Calculated properties

Crystal, Symmetry, System, Functional, Remark, Result, lab value
CoAl, P63/mmc, -, PET-OMat-S (machine-learned potential), -, volume 12.3 Å³ per atom, -
SnGe₂Te₃, P3̄m1, -, LDA, doubtful: the gap is so narrow that the bands may be crossed or inverted, calculated smallest direct gap 0.181 eV, -
ordered InTe₀.₅Se₀.₅, R3m, -, SCAN, doubtful: it includes the strain energy of another functional's geometry, formation energy -0.50 eV per atom, -
zinc-blende tin carbide, -, -, LDA, -, volume 15.2 Å³ per atom, -
titanium dibromide, -, "two-dimensional (2D) nanosheet, +2.4% uniaxial strain along the shortest lattice vector, other dimensions fixed", r2SCAN, -, calculated smallest direct gap 0.353 eV, -
ScCrGe2, Cmcm, on the lattice of YCrGe2, PBEsol, -, calculated band gap 0.00 eV, -
ilmenite-type magnesium metagermanate, R3̄, -, PBE+D3(BJ), doubtful: it includes the strain energy of another functional's geometry, formation energy -2.23 eV per atom, "MgGeO3 (phase not stated): formation enthalpy = -1208.3 kJ/mol, or -2.5046 eV/atom (298 K)"
MoTi₄W₃Si₈, Pm, (010) in-plane biaxial strain of -0.8%, rev-vdW-DF2, -, density of states within about 0.4 eV of the Fermi level 0.627 states/eV per atom, -
2H delafossite copper indium oxide, -, "+3.6% biaxial strain in (0001), no Poisson relaxation", r2SCAN+D3(BJ), -, lowest optical phonon at the zone centre (negative if imaginary) 41.76 cm⁻¹, -
Co2Pd, I4/mmm, -, r2SCAN+rVV10, -, calculated band gap 0.00 eV, -
HgCs₂S₂O₆, R3̄m, -, BLYP, -, electron effective mass 0.44 electron masses, -
FeB-type TiSi, Pnma, -, PBE, -, longest distance from Si to its first shell of neighbours 2.769 Å, -